Relaxed structures from a DFT study of Li on Ga's site next to S on N's site in GaN (P63mc)

They can include metastable forms and reference structures, such as a clean host or a free molecule. Learned potentials proposed many of the starting structures, and made any amorphous part.

A periodic cell (Ga149LiN149S, net moment 1 μB), relaxed in r2SCAN:
300
Lattice="15.919 0 0 -7.9595 13.7863 0 0 0 15.5531" pbc="T T T"
Ga 9.542 1.847 -0.001
Ga 12.725 1.855 0.003
Ga 7.956 4.599 -0.001
Ga 11.143 4.602 -0.001
Ga 6.368 7.349 -0.001
Ga 4.778 10.099 -0.001
Ga 7.964 10.108 -0.001
Ga 3.184 12.868 -0.002
Ga 6.377 12.852 0.003
S -0.017 1.829 1.759
N 6.382 1.844 1.95
N 3.195 7.364 1.95
N 3.231 1.836 1.95
N 9.531 1.845 1.951
N 12.676 1.84 1.96
N -1.624 4.645 1.952
N 1.613 4.639 1.95
N 4.774 4.596 1.953
N 7.956 4.598 1.953
N 11.137 4.598 1.955
N 6.368 7.35 1.953
N -3.201 7.366 1.951
N -0.002 7.361 1.951
N 9.545 7.35 1.953
N -4.774 10.09 1.951
N -1.593 10.11 1.951
N 1.592 10.11 1.952
N 4.77 10.091 1.951
N 7.958 10.105 1.955
N -6.341 12.816 1.952
N 6.339 12.816 1.96
N -3.178 12.863 1.951
N -0.001 12.868 1.952
N 3.177 12.864 1.955
Ga 1.767 0.81 2.648
Ga 4.812 0.915 2.588
Ga 7.955 0.917 2.594
Ga 11.095 0.916 2.597
Ga 3.183 3.677 2.589
Ga 6.367 3.679 2.59
Ga 9.545 3.681 2.592
Ga 12.729 3.686 2.597
Ga -0.008 3.884 2.648
Ga 4.777 6.433 2.59
Ga 7.957 6.433 2.592
Ga 11.137 6.437 2.591
Ga -1.613 6.473 2.59
Ga 1.606 6.468 2.588
Ga -3.184 9.192 2.593
Ga -0.002 9.196 2.589
Ga 3.179 9.189 2.594
Ga 6.368 9.184 2.592
Ga 9.55 9.185 2.591
Ga -4.753 11.912 2.59
Ga -1.589 11.945 2.589
Ga 1.584 11.945 2.592
Ga 4.748 11.909 2.597
Ga 7.964 11.939 2.597
Ga 14.137 0.81 2.663
N 4.781 0.917 4.544
N 7.957 0.917 4.547
N 3.181 3.676 4.546
N 6.366 3.676 4.544
N 9.548 3.676 4.546
N -1.596 6.441 4.546
N 1.592 6.44 4.544
N 4.774 6.434 4.544
N 7.957 6.433 4.546
N 11.141 6.435 4.545
N -3.183 9.192 4.547
N -0.001 9.194 4.544
N 3.18 9.191 4.547
N 6.365 9.189 4.546
N 9.55 9.189 4.545
N -4.772 11.942 4.546
N -1.591 11.947 4.544
N 1.589 11.947 4.546
N 1.61 0.905 4.568
N 11.133 0.917 4.55
N 14.299 0.904 4.577
N -0.004 3.7 4.568
N 12.732 3.676 4.551
N 4.768 11.941 4.55
N 7.957 11.947 4.551
Ga -0.002 1.838 5.159
Ga 3.199 1.843 5.198
Ga 6.369 1.839 5.187
Ga 9.543 1.84 5.19
Ga 12.713 1.845 5.206
Ga -1.607 4.609 5.201
Ga 1.603 4.607 5.198
Ga 4.777 4.597 5.182
Ga 7.956 4.596 5.185
Ga 11.136 4.599 5.185
Ga -3.189 7.357 5.187
Ga -0.002 7.358 5.184
Ga 3.185 7.355 5.187
Ga 6.366 7.351 5.185
Ga 9.548 7.352 5.186
Ga -4.776 10.105 5.187
Ga -1.592 10.111 5.185
Ga 1.589 10.11 5.187
Ga 4.772 10.103 5.19
Ga 7.958 10.103 5.185
Ga -6.364 12.848 5.201
Ga 6.362 12.846 5.206
Ga -3.181 12.865 5.184
Ga -0.002 12.866 5.187
Ga 3.177 12.864 5.189
N -0.002 1.838 7.116
N 3.187 1.839 7.142
N 6.368 1.839 7.138
N 9.548 1.839 7.14
N 12.729 1.84 7.148
N -1.597 4.599 7.145
N 1.593 4.599 7.142
N 4.777 4.597 7.133
N 7.957 4.596 7.138
N 11.138 4.597 7.136
N -3.187 7.354 7.138
N -0.001 7.355 7.135
N 3.184 7.354 7.138
N 6.366 7.352 7.138
N 9.549 7.352 7.138
N -4.777 10.108 7.138
N -1.593 10.11 7.138
N 1.591 10.11 7.139
N 4.774 10.108 7.14
N 7.958 10.106 7.136
N -6.368 12.862 7.144
N -3.183 12.866 7.135
N -0.001 12.867 7.139
N 3.181 12.867 7.14
N 6.365 12.862 7.148
Ga 1.589 0.92 7.772
Ga 4.779 0.916 7.778
Ga 7.957 0.919 7.78
Ga 11.137 0.917 7.782
Ga 14.329 0.921 7.774
Ga -0.001 3.675 7.772
Ga 3.187 3.679 7.776
Ga 6.366 3.677 7.778
Ga 9.548 3.678 7.779
Ga 12.728 3.681 7.779
Ga -1.594 6.44 7.778
Ga 1.59 6.439 7.778
Ga 4.775 6.433 7.778
Ga 7.958 6.433 7.778
Ga 11.141 6.435 7.778
Ga -3.185 9.191 7.778
Ga -0.002 9.192 7.778
Ga 3.182 9.19 7.78
Ga 6.367 9.189 7.779
Ga 9.55 9.189 7.778
Ga -4.772 11.945 7.778
Ga -1.593 11.948 7.778
Ga 1.589 11.947 7.78
Ga 4.77 11.945 7.782
Ga 7.959 11.941 7.779
N 1.591 0.919 9.722
N 4.779 0.916 9.725
N 7.959 0.919 9.731
N 11.139 0.918 9.731
N 14.329 0.921 9.727
N -0.001 3.677 9.722
N 3.187 3.679 9.72
N 6.366 3.677 9.729
N 9.549 3.677 9.73
N 12.729 3.68 9.723
N -1.593 6.44 9.725
N 1.591 6.439 9.725
N 4.775 6.434 9.729
N 7.958 6.434 9.73
N 11.141 6.434 9.729
N -3.184 9.192 9.729
N -0.001 9.192 9.73
N 3.183 9.192 9.731
N 6.367 9.19 9.73
N 9.55 9.19 9.729
N -4.772 11.945 9.725
N -1.592 11.948 9.73
N 1.591 11.949 9.731
N 4.772 11.947 9.731
N 7.958 11.942 9.723
Ga 0.004 1.841 10.375
Ga 3.187 1.841 10.357
Ga 6.366 1.839 10.369
Ga 9.549 1.84 10.37
Ga 12.732 1.843 10.357
Ga -1.597 4.6 10.357
Ga 1.595 4.599 10.357
Ga 4.774 4.596 10.37
Ga 7.957 4.596 10.37
Ga 11.141 4.597 10.371
Ga -3.185 7.354 10.369
Ga -0.001 7.354 10.37
Ga 3.183 7.353 10.369
Ga 6.366 7.352 10.37
Ga 9.55 7.353 10.369
Ga -4.776 10.11 10.369
Ga -1.593 10.11 10.369
Ga 1.59 10.11 10.37
Ga 4.775 10.109 10.37
Ga 7.959 10.108 10.371
Ga -6.367 12.862 10.357
Ga -3.185 12.867 10.37
Ga -0.002 12.867 10.37
Ga 3.182 12.867 10.371
Ga 6.37 12.864 10.357
N 0.006 1.842 12.33
N 3.198 1.846 12.296
N 6.37 1.839 12.32
N 9.55 1.84 12.322
N 12.725 1.846 12.305
N -1.61 4.607 12.295
N 1.605 4.605 12.296
N 4.776 4.597 12.322
N 7.957 4.596 12.322
N 11.139 4.597 12.323
N -3.188 7.356 12.319
N -0.001 7.353 12.321
N 3.185 7.356 12.32
N 6.366 7.352 12.322
N 9.549 7.352 12.321
N -4.776 10.106 12.319
N -1.592 10.111 12.321
N 1.591 10.112 12.322
N 4.776 10.109 12.322
N 7.958 10.107 12.323
N -6.367 12.847 12.295
N -3.185 12.867 12.321
N 0 12.867 12.322
N 3.185 12.869 12.324
N 6.369 12.856 12.305
Ga 14.32 0.916 12.92
Ga 1.623 0.898 12.952
Ga 4.774 0.921 12.962
Ga 7.959 0.919 12.958
Ga 11.144 0.922 12.958
Ga -0.003 3.715 12.952
Ga 3.179 3.674 12.958
Ga 6.365 3.677 12.961
Ga 9.549 3.679 12.961
Ga 12.737 3.682 12.957
Ga -1.596 6.435 12.962
Ga 1.592 6.433 12.962
Ga 4.774 6.433 12.961
Ga 7.958 6.434 12.96
Ga 11.142 6.436 12.96
Ga -3.185 9.191 12.959
Ga -0.001 9.19 12.96
Ga 3.183 9.191 12.958
Ga 6.368 9.189 12.961
Ga 9.552 9.19 12.96
Ga -4.777 11.945 12.962
Ga -1.594 11.949 12.96
Ga 1.591 11.949 12.96
Ga 4.778 11.948 12.958
Ga 7.964 11.948 12.957
N 1.699 0.845 14.839
N 14.164 0.826 14.835
N -0.011 3.807 14.839
N 4.798 0.92 14.913
N 7.963 0.918 14.911
N 11.128 0.92 14.913
N 3.18 3.675 14.914
N 6.367 3.679 14.914
N 9.549 3.681 14.915
N 12.732 3.684 14.916
N 4.777 6.433 14.914
N 7.957 6.433 14.913
N 11.138 6.437 14.913
N -1.609 6.461 14.912
N 1.603 6.454 14.913
N -3.183 9.192 14.91
N 0.001 9.196 14.913
N 3.184 9.196 14.911
N 6.369 9.188 14.915
N 9.55 9.186 14.913
N -4.762 11.921 14.912
N -1.588 11.948 14.913
N 1.593 11.95 14.914
N 4.768 11.936 14.913
N 7.963 11.943 14.916
Li 0.081 1.886 15.07
Ga 3.163 1.821 15.531
Ga 6.371 1.842 15.549
Ga -1.57 4.602 15.531
Ga 1.566 4.587 15.531
Ga 4.767 4.591 15.549
Ga -3.191 7.361 15.549
Ga -0.002 7.352 15.543
Ga 3.188 7.356 15.549
Ga -4.773 10.102 15.549
Ga -1.593 10.11 15.548
Ga -6.352 12.884 15.531
Ga -3.187 12.867 15.543
Ga 9.548 7.351 15.551
Ga 1.591 10.11 15.55
Ga -0.001 12.868 15.55

A periodic cell (Ga149LiN149S, charge -1), relaxed in r2SCAN:
300
Lattice="15.919 0 0 -7.9595 13.7863 0 0 0 15.5531" pbc="T T T"
Ga 0 1.831 0.002
Ga 3.181 1.838 0.002
Ga 9.548 1.844 0.002
Ga 12.736 1.838 0.003
Ga -1.615 4.563 0.003
Ga 1.604 4.562 0.005
Ga 4.777 4.594 0
Ga 7.959 4.595 -0.001
Ga 11.137 4.595 0.002
Ga 3.181 7.354 0.009
Ga 6.37 7.352 0
Ga 4.81 10.115 0.005
Ga 7.957 10.112 0.002
Ga 3.2 12.903 0.003
Ga 6.373 12.87 0.002
Ga -0.011 7.15 0.078
Ga 1.762 10.22 0.078
Li -1.932 10.306 0.138
N -0.001 1.836 1.956
N 3.18 1.84 1.957
N 6.366 1.84 1.951
N 9.554 1.841 1.957
N 12.737 1.837 1.957
N -1.595 4.587 1.958
N 1.594 4.589 1.959
N 4.775 4.595 1.955
N 7.958 4.596 1.954
N 11.141 4.591 1.957
N -3.186 7.346 1.958
N 0.005 7.319 1.997
N 3.183 7.353 1.962
N 6.367 7.353 1.955
N 9.549 7.352 1.951
N -4.786 10.11 1.953
N 1.623 10.122 1.997
N 4.782 10.111 1.959
N 7.956 10.112 1.957
N -6.371 12.869 1.954
N -3.189 12.876 1.953
N 0.005 12.872 1.958
N 3.189 12.874 1.958
N 6.368 12.869 1.956
N -1.605 10.117 2.078
Ga 1.593 0.916 2.592
Ga 4.776 0.913 2.587
Ga 7.957 0.916 2.586
Ga 11.142 0.924 2.596
Ga 14.327 0.919 2.595
Ga -0.002 3.673 2.595
Ga 3.187 3.671 2.597
Ga 6.368 3.673 2.59
Ga 9.55 3.677 2.593
Ga 12.73 3.674 2.596
Ga -1.611 6.428 2.61
Ga 1.602 6.423 2.618
Ga 4.779 6.431 2.593
Ga 7.962 6.434 2.59
Ga 11.145 6.437 2.586
Ga -3.168 9.202 2.587
Ga -0.033 9.21 2.571
Ga 3.197 9.187 2.618
Ga 6.373 9.191 2.597
Ga 9.556 9.193 2.587
Ga -4.769 11.944 2.581
Ga -1.594 11.928 2.587
Ga 7.963 11.948 2.592
Ga 1.586 11.967 2.61
Ga 4.777 11.951 2.595
N 1.59 0.92 4.547
N 4.773 0.926 4.544
N 7.961 0.927 4.544
N 11.144 0.922 4.549
N 14.326 0.919 4.548
N 0 3.674 4.548
N 3.185 3.676 4.549
N 6.367 3.678 4.545
N 9.549 3.677 4.548
N 12.733 3.674 4.549
N 4.778 6.432 4.547
N 7.958 6.433 4.545
N 11.137 6.428 4.544
N 6.368 9.19 4.549
N 9.544 9.189 4.544
N -4.779 11.95 4.542
N 4.777 11.949 4.548
N 7.958 11.949 4.547
N -1.596 6.428 4.56
N 1.599 6.426 4.563
N -3.203 9.18 4.565
N 0.017 9.181 4.553
N 3.194 9.188 4.563
N -1.592 11.969 4.565
N 1.594 11.954 4.56
Ga -1.594 10.111 5.145
Ga 0 1.836 5.186
Ga 3.184 1.837 5.184
Ga 6.367 1.838 5.181
Ga 9.549 1.84 5.184
Ga 12.734 1.838 5.187
Ga -1.594 4.592 5.187
Ga 1.593 4.589 5.19
Ga 4.777 4.594 5.186
Ga 7.958 4.596 5.184
Ga 11.14 4.596 5.184
Ga 3.189 7.349 5.192
Ga -3.193 7.353 5.184
Ga 0 7.355 5.183
Ga 6.369 7.352 5.186
Ga 9.551 7.353 5.181
Ga -4.779 10.11 5.179
Ga 1.59 10.108 5.183
Ga 4.782 10.112 5.19
Ga 7.961 10.11 5.184
Ga -6.365 12.866 5.181
Ga -3.186 12.87 5.179
Ga -0.005 12.875 5.184
Ga 3.186 12.87 5.187
Ga 6.369 12.867 5.186
N -0.001 1.837 7.139
N 3.181 1.839 7.137
N 6.366 1.84 7.136
N 9.551 1.84 7.138
N 12.735 1.838 7.14
N -1.593 4.588 7.138
N 1.591 4.59 7.14
N 4.775 4.596 7.14
N 7.958 4.596 7.139
N 11.141 4.594 7.138
N -3.19 7.346 7.135
N 0 7.348 7.14
N 3.188 7.35 7.141
N 6.367 7.352 7.14
N 9.549 7.352 7.136
N -4.786 10.114 7.133
N -1.594 10.111 7.12
N 1.596 10.112 7.14
N 4.78 10.113 7.14
N 7.957 10.111 7.137
N -6.372 12.869 7.134
N -3.192 12.873 7.133
N 0.003 12.875 7.135
N 3.189 12.871 7.138
N 6.368 12.868 7.139
Ga 1.592 0.918 7.776
Ga 4.775 0.919 7.775
Ga 7.958 0.922 7.777
Ga 11.142 0.921 7.778
Ga 14.327 0.919 7.778
Ga -0.002 3.674 7.779
Ga 3.184 3.674 7.779
Ga 6.367 3.675 7.779
Ga 9.55 3.677 7.778
Ga 12.732 3.676 7.778
Ga -1.599 6.43 7.765
Ga 1.594 6.43 7.768
Ga 4.778 6.432 7.781
Ga 7.96 6.434 7.779
Ga 11.14 6.433 7.777
Ga -3.189 9.191 7.752
Ga -0.006 9.194 7.76
Ga 3.188 9.19 7.768
Ga 6.37 9.191 7.779
Ga 9.55 9.191 7.775
Ga -4.778 11.949 7.772
Ga 7.96 11.949 7.776
Ga -1.595 11.952 7.752
Ga 1.591 11.956 7.765
Ga 4.777 11.95 7.779
N 1.59 0.92 9.729
N 4.774 0.925 9.725
N 7.958 0.923 9.728
N 11.142 0.922 9.73
N 14.326 0.919 9.73
N -0.001 3.675 9.731
N 3.184 3.676 9.731
N 6.367 3.677 9.731
N 9.55 3.677 9.73
N 12.732 3.675 9.73
N -1.602 6.425 9.713
N 1.6 6.427 9.719
N 4.776 6.433 9.734
N 7.958 6.434 9.731
N 11.139 6.433 9.728
N -3.199 9.186 9.7
N -0.003 9.193 9.721
N 3.194 9.187 9.719
N 6.368 9.19 9.731
N 9.546 9.189 9.725
N 4.776 11.949 9.731
N 7.958 11.949 9.729
N -4.78 11.95 9.72
N -1.596 11.963 9.7
N 1.594 11.961 9.713
Ga -0.005 7.333 10.322
Ga -1.623 10.128 10.322
Ga 1.606 10.123 10.322
Ga 0 1.837 10.371
Ga 3.184 1.836 10.37
Ga 6.366 1.837 10.373
Ga 9.548 1.839 10.372
Ga 12.734 1.839 10.369
Ga -1.596 4.594 10.368
Ga 1.592 4.592 10.369
Ga 4.776 4.594 10.372
Ga 7.959 4.596 10.372
Ga 11.141 4.598 10.372
Ga -3.187 7.357 10.364
Ga 3.183 7.353 10.368
Ga 6.369 7.353 10.372
Ga 9.552 7.354 10.373
Ga -4.78 10.111 10.364
Ga 4.779 10.111 10.369
Ga 7.961 10.111 10.37
Ga -6.366 12.866 10.37
Ga -3.187 12.869 10.364
Ga -0.006 12.867 10.364
Ga 3.183 12.871 10.368
Ga 6.369 12.867 10.371
N -0.001 1.838 12.323
N 3.18 1.84 12.319
N 6.367 1.837 12.323
N 9.549 1.839 12.322
N 12.735 1.838 12.32
N -1.593 4.59 12.319
N 1.59 4.594 12.322
N 4.774 4.597 12.324
N 7.958 4.596 12.323
N 11.141 4.596 12.322
N -0.003 7.325 12.272
N -3.18 7.35 12.308
N 3.179 7.355 12.326
N 6.365 7.353 12.324
N 9.552 7.354 12.323
N -4.786 10.116 12.303
N -1.629 10.131 12.253
N 1.614 10.125 12.272
N 4.776 10.112 12.322
N 7.956 10.112 12.319
N -6.373 12.87 12.32
N -3.194 12.872 12.303
N 0.004 12.865 12.308
N 3.187 12.871 12.319
N 6.367 12.868 12.323
Ga -0.018 9.201 12.712
Ga 1.592 0.917 12.962
Ga 4.773 0.912 12.966
Ga 7.957 0.91 12.97
Ga 11.141 0.923 12.959
Ga 14.326 0.919 12.961
Ga -0.003 3.675 12.963
Ga 3.184 3.673 12.961
Ga 6.368 3.673 12.964
Ga 9.55 3.677 12.964
Ga 12.73 3.676 12.959
Ga -1.601 6.433 12.956
Ga 1.585 6.433 12.957
Ga 4.774 6.434 12.965
Ga 7.962 6.435 12.964
Ga 11.15 6.44 12.97
Ga -3.192 9.197 12.997
Ga 3.181 9.197 12.957
Ga 6.37 9.192 12.961
Ga 9.556 9.196 12.966
Ga -4.773 11.946 12.961
Ga 7.961 11.948 12.962
Ga -1.602 11.952 12.997
Ga 1.588 11.956 12.956
Ga 4.776 11.951 12.963
N 1.587 0.921 14.915
N 7.973 0.937 14.918
N 11.149 0.937 14.911
N 14.326 0.92 14.915
N 4.757 0.951 14.912
N -0.003 3.669 14.918
N 3.188 3.673 14.912
N 6.367 3.68 14.915
N 9.548 3.678 14.915
N 12.722 3.662 14.911
N -1.617 6.384 14.911
N 1.609 6.395 14.915
N 4.771 6.436 14.918
N 7.955 6.432 14.915
N 11.134 6.413 14.918
N -3.298 9.146 14.88
N 3.225 9.195 14.915
N 6.373 9.188 14.912
N 9.514 9.191 14.912
S -0.12 9.26 14.943
N -4.786 11.954 14.911
N 1.622 11.994 14.911
N 4.781 11.954 14.918
N 7.956 11.951 14.915
N -1.61 12.069 14.88
Ga 6.367 1.832 15.546
Ga -3.192 7.392 15.547
Ga 9.556 7.356 15.546
Ga -4.78 10.094 15.539
Ga -3.173 12.878 15.539
Ga -0.038 12.854 15.547
Ga -6.362 12.864 15.551

A periodic cell (Ga149LiN149S, charge +1, net moment 2 μB), relaxed in HSEsol:
300
Lattice="15.8109 0 0 -7.9054 13.6926 0 0 0 15.4283" pbc="T T T"
Ga 3.212 1.861 0.02
Ga 12.596 1.861 0.02
Ga -4.74 10.025 0
Ga 4.737 10.025 0
Ga 7.904 10.022 0.004
Ga -6.318 12.717 0.029
Ga 6.315 12.717 0.029
Ga -3.155 12.777 0.002
Ga 3.153 12.777 0.002
S -0.001 1.777 1.626
N 3.212 1.825 1.95
N 6.338 1.83 1.935
N 9.47 1.83 1.935
N 12.596 1.825 1.95
N -1.607 4.601 1.93
N 1.605 4.601 1.93
N 4.744 4.564 1.938
N 7.904 4.566 1.937
N 11.064 4.564 1.938
N -3.176 7.311 1.935
N -0.001 7.307 1.933
N 3.173 7.311 1.935
N 6.326 7.299 1.937
N 9.483 7.299 1.937
N -4.74 10.02 1.937
N -1.583 10.04 1.937
N 1.58 10.04 1.937
N 4.737 10.02 1.937
N 7.904 10.033 1.943
N -3.158 12.775 1.943
N -0.001 12.78 1.938
N 3.155 12.775 1.943
N -6.298 12.718 1.956
N 6.296 12.718 1.956
Ga 1.757 0.8 2.63
Ga 14.051 0.8 2.63
Ga 4.789 0.906 2.582
Ga 7.904 0.91 2.575
Ga 11.019 0.906 2.582
Ga 3.166 3.662 2.578
Ga 6.327 3.655 2.571
Ga 9.482 3.655 2.571
Ga 12.642 3.662 2.578
Ga -0.001 3.837 2.596
Ga -1.597 6.422 2.565
Ga 1.595 6.422 2.565
Ga 4.746 6.391 2.57
Ga 7.904 6.388 2.572
Ga 11.063 6.391 2.57
Ga -3.158 9.124 2.574
Ga -0.001 9.131 2.567
Ga 3.156 9.124 2.574
Ga 6.322 9.118 2.575
Ga 9.486 9.118 2.575
Ga -4.71 11.821 2.586
Ga 4.707 11.821 2.586
Ga 7.904 11.843 2.596
Ga -1.574 11.861 2.573
Ga 1.572 11.861 2.573
N 1.596 0.899 4.527
N 4.748 0.909 4.517
N 7.904 0.91 4.512
N 11.06 0.909 4.517
N 14.212 0.899 4.527
N 3.161 3.649 4.514
N 6.324 3.65 4.509
N 9.484 3.65 4.509
N 12.647 3.649 4.514
N -0.001 3.656 4.504
N -1.583 6.391 4.506
N 1.58 6.391 4.506
N 4.742 6.389 4.509
N 7.904 6.389 4.51
N 11.066 6.389 4.509
N -3.161 9.127 4.511
N -0.001 9.129 4.506
N 3.159 9.127 4.511
N 6.322 9.126 4.512
N 9.486 9.126 4.513
N -4.739 11.86 4.52
N -1.58 11.865 4.511
N 1.578 11.865 4.511
N 4.736 11.86 4.52
N 7.904 11.864 4.526
Ga -0.001 1.822 5.124
Ga 6.329 1.828 5.149
Ga 9.479 1.828 5.149
Ga -1.592 4.572 5.149
Ga 1.589 4.572 5.149
Ga 4.747 4.567 5.142
Ga 7.904 4.565 5.143
Ga 11.061 4.567 5.142
Ga -3.165 7.303 5.143
Ga -0.001 7.306 5.139
Ga 3.163 7.303 5.143
Ga 6.323 7.299 5.144
Ga 9.485 7.299 5.144
Ga -1.58 10.039 5.144
Ga 1.578 10.039 5.144
Ga 7.904 10.029 5.15
Ga -0.001 12.778 5.146
Ga 3.178 1.831 5.16
Ga 12.63 1.831 5.16
Ga -4.742 10.031 5.151
Ga 4.739 10.031 5.151
Ga -6.32 12.759 5.167
Ga -3.156 12.775 5.151
Ga 3.154 12.775 5.151
Ga 6.318 12.759 5.167
N -0.001 1.824 7.066
N 3.162 1.825 7.09
N 6.324 1.827 7.084
N 9.484 1.827 7.084
N 12.646 1.825 7.09
N -1.582 4.565 7.081
N 1.58 4.565 7.081
N 4.744 4.565 7.078
N 7.904 4.564 7.081
N 11.064 4.565 7.078
N -3.165 7.303 7.079
N -0.001 7.305 7.075
N 3.162 7.303 7.079
N 6.323 7.302 7.082
N 9.485 7.302 7.082
N -4.745 10.039 7.086
N -1.582 10.041 7.082
N 1.58 10.041 7.082
N 4.742 10.039 7.086
N 7.904 10.038 7.085
N -6.325 12.778 7.096
N -3.162 12.779 7.086
N -0.001 12.78 7.083
N 3.159 12.779 7.086
N 6.322 12.778 7.096
Ga 1.578 0.915 7.716
Ga 4.748 0.911 7.716
Ga 7.904 0.912 7.717
Ga 11.06 0.911 7.716
Ga 14.23 0.915 7.716
Ga -0.001 3.651 7.709
Ga 3.166 3.656 7.71
Ga 6.324 3.653 7.715
Ga 9.484 3.653 7.715
Ga 12.643 3.656 7.71
Ga -1.582 6.396 7.708
Ga 1.579 6.396 7.708
Ga 4.743 6.391 7.713
Ga 7.904 6.389 7.714
Ga 11.066 6.391 7.713
Ga -3.161 9.127 7.715
Ga -0.001 9.129 7.713
Ga 3.159 9.127 7.715
Ga 6.322 9.125 7.718
Ga 9.486 9.125 7.717
Ga -4.738 11.863 7.719
Ga -1.58 11.865 7.716
Ga 1.577 11.865 7.716
Ga 4.736 11.863 7.718
Ga 7.904 11.859 7.718
N 3.166 3.655 9.644
N 12.642 3.655 9.644
N -1.583 6.398 9.642
N 1.58 6.398 9.642
N 1.577 0.917 9.663
N 4.746 0.912 9.653
N 7.904 0.913 9.654
N 11.063 0.912 9.653
N 14.231 0.917 9.663
N -0.001 3.655 9.65
N 6.324 3.653 9.653
N 9.484 3.653 9.653
N 4.742 6.392 9.651
N 7.904 6.391 9.652
N 11.066 6.392 9.651
N -3.163 9.131 9.652
N -0.001 9.131 9.651
N 3.161 9.131 9.652
N 6.323 9.129 9.655
N 9.485 9.129 9.655
N -4.742 11.867 9.655
N -1.582 11.868 9.654
N 1.579 11.868 9.654
N 4.739 11.867 9.655
N 7.904 11.863 9.655
Ga -0.001 1.839 10.286
Ga 3.171 1.835 10.268
Ga 6.326 1.829 10.284
Ga 9.482 1.829 10.284
Ga 12.637 1.835 10.268
Ga -1.591 4.576 10.267
Ga 1.588 4.576 10.267
Ga 4.745 4.569 10.284
Ga 7.904 4.566 10.285
Ga 11.063 4.569 10.284
Ga -3.164 7.305 10.282
Ga -0.001 7.306 10.282
Ga 3.161 7.305 10.282
Ga 6.323 7.302 10.284
Ga 9.485 7.302 10.284
Ga -4.743 10.039 10.284
Ga -1.581 10.042 10.284
Ga 1.579 10.042 10.284
Ga 4.741 10.039 10.284
Ga 7.904 10.036 10.288
Ga -6.324 12.773 10.271
Ga -3.16 12.78 10.285
Ga -0.001 12.78 10.285
Ga 3.157 12.78 10.285
Ga 6.322 12.773 10.271
N 3.174 1.836 12.212
N 6.325 1.83 12.223
N 9.483 1.83 12.223
N 12.634 1.836 12.212
N -1.604 4.583 12.193
N 1.602 4.583 12.193
N 4.745 4.567 12.223
N 7.904 4.566 12.224
N 11.063 4.567 12.223
N -3.169 7.31 12.218
N -0.001 7.305 12.22
N 3.166 7.31 12.218
N 6.325 7.305 12.223
N 9.484 7.305 12.223
N -4.746 10.042 12.223
N -1.583 10.044 12.222
N 1.58 10.044 12.222
N 4.744 10.042 12.223
N 7.904 10.043 12.228
N -6.326 12.77 12.217
N -3.164 12.783 12.226
N -0.001 12.782 12.224
N 3.161 12.783 12.226
N 6.323 12.77 12.217
N -0.001 1.844 12.261
Ga 1.6 0.909 12.772
Ga 14.208 0.909 12.772
Ga -0.001 3.736 12.838
Ga 4.751 0.915 12.851
Ga 7.904 0.914 12.851
Ga 11.057 0.915 12.851
Ga 3.161 3.664 12.852
Ga 6.324 3.656 12.855
Ga 9.484 3.656 12.855
Ga 12.647 3.664 12.852
Ga -1.588 6.402 12.855
Ga 1.585 6.401 12.855
Ga 4.743 6.394 12.853
Ga 7.904 6.391 12.854
Ga 11.066 6.394 12.853
Ga -3.162 9.131 12.852
Ga -0.001 9.13 12.853
Ga 3.16 9.131 12.852
Ga 6.322 9.126 12.855
Ga 9.486 9.126 12.855
Ga -4.738 11.862 12.852
Ga -1.58 11.867 12.855
Ga 1.577 11.867 12.855
Ga 4.735 11.862 12.852
Ga 7.904 11.862 12.856
N 1.773 0.796 14.725
N 14.035 0.796 14.725
N -0.001 3.783 14.714
N 4.757 0.911 14.794
N 7.904 0.911 14.791
N 11.051 0.911 14.794
Li -0.001 1.91 14.778
N 3.161 3.659 14.796
N 6.323 3.655 14.796
N 9.485 3.655 14.796
N 12.647 3.659 14.796
N -1.598 6.418 14.791
N 1.595 6.418 14.791
N 4.745 6.395 14.793
N 7.904 6.391 14.793
N 11.063 6.395 14.793
N -3.163 9.136 14.79
N -0.001 9.135 14.792
N 3.161 9.136 14.79
N 6.323 9.127 14.796
N 9.485 9.127 14.796
N -4.733 11.855 14.794
N -1.581 11.868 14.795
N 1.578 11.868 14.795
N 4.73 11.855 14.794
N 7.904 11.861 14.805
Ga 6.337 1.834 15.426
Ga 9.472 1.834 15.426
Ga -1.558 4.574 15.402
Ga 1.555 4.574 15.402
Ga 4.743 4.575 15.426
Ga 7.904 4.569 15.426
Ga 11.065 4.575 15.426
Ga -3.168 7.311 15.423
Ga -0.001 7.304 15.415
Ga 3.166 7.311 15.423
Ga 6.325 7.3 15.427
Ga 9.483 7.3 15.427
Ga -1.581 10.041 15.424
Ga 1.578 10.041 15.424
Ga -0.001 12.78 15.426
